Calculated properties

[DFT-PBEsol] GaInZn4Sr2Ge2 (Amm2, orthorhombic), same cell size and shape as Sr2Zn4AlGaGe2 (remark: without LO-TO splitting): top zone-centre optical mode = 250 1/cm
[DFT-HSE06] SnSi4GeC4 (Cm): D(E) averaged from about 0.4 eV below to about 0.4 eV above E_F = 0.075 states/eV per atom, ΔE_mix vs. Imm2 SnSi4Ge5 and Imm2 SnSi4C5 = 216.8 meV per atom
[r2SCANh] manganous sulfide (MnS) (Cmc21, orthorhombic), same cell size and shape as MnSe: max. atomic spin moment m_s = 4.558 Bohr magnetons; vs expt.: unstrained MnS (α, Fm-3m): ordered moment = 5 μB (for Mn, 4.2 K)
[DFT-HSE06] Au2ZrSr (P4/mmm, tetragonal): θ_D from the mean sound velocity = 195.7 K
[DFT-PBEsol] AlNb (Cmcm, orthorhombic): lowest optical phonon frequency at Γ (imaginary shown as negative) = 118.5 1/cm
[DFT-PBEsol] Ag2CsI3 (Immm, orthorhombic): K_0 = 22 GPa
[DFT-HSE06] RuHf2N (Immm, orthorhombic): formation enthalpy = -0.69 eV/atom
[DFT (LDA)] PdKRbC2 (P3m1, trigonal): lowest optical phonon frequency at Γ (imaginary shown as negative) = 44.90 1/cm
[OFR2] Cd2Ca2AsS2Cl (Imm2, orthorhombic) (remark: doubtful: it includes the strain energy of another functional's geometry): formation enthalpy = -1.31 eV/atom
[MACE-MPA-0 (machine-learned potential)] TiPS (P4/nmm): formation enthalpy = -0.98 eV/atom
[SevenNet-0+D3(BJ) (machine-learned potential)] BiSbTe3 (Pmn21, orthorhombic): V/N = 32.2 Å³ per atom
[rev-vdW-DF2] Hg3Na2KSbP (R3m, rhombohedral), same cell size and shape as KNa2Au3SbP: calculated E_gap = 0.00 eV
[DFT-PBEsol] AlGa2BN4 (P-42m, tetragonal): elastic constant C13 = 167.2 GPa, elastic constant C33 = 332.7 GPa, elastic constant C44 = 186.8 GPa, Poisson's ratio from the Hill-averaged bulk and shear moduli = 0.243, empirically estimated Vickers hardness = 21.17 GPa, longitudinal wave velocity of the polycrystalline aggregate = 9.038 km s⁻¹
[DFT-HSE06] Li3Cs2At5 (C2/m, monoclinic), under biaxial strain of +3.6% in the (100) plane, other dimensions fixed: calculated direct band gap = 3.678 eV, ΔE vs. the undeformed cell = 6.415 meV per atom, average in-plane normal stress (+ tensile, − compressive) = 0.618 GPa
[PET-MAD-S 1.6 (machine-learned potential)] Al3InN2As2 (P3m1, trigonal): K_0 = 98 GPa
[WC] ZrHf4N4 (I4/m, tetragonal): D(E) averaged from about 0.2 eV below to about 0.2 eV above E_F = 0.429 states/eV per atom